L12 TaIr$_{3}$, at 300 K; r²SCAN; cubic anharmonic force as a percentage of the harmonic force at classical thermal displacements 12; four-phonon percentage of the total scattering rate of heat-carrying phonons 28; off-diagonal contribution to lattice thermal conductivity in percent 0.00